Calculated properties

Formula; Symmetry; Functional; Remark; Top optical phonon [cm-1]
S4 Si1 Te4 V4; F-43m; DFT (r2SCAN); without LO-TO splitting; 417